DFT results

[r²SCAN+rVV10] Mn2CrF6 in P-1: volume = 12.8 A^3/atom
[r2SCAN] SnAuF6 in P-1: magnetic moment = 0.00 μ_B/atom